When SiTe [No. 74] is calculated with MVS, the density of states N(E) averaged over approximately EF ± 0.2 eV is 0.051 states/eV per atom.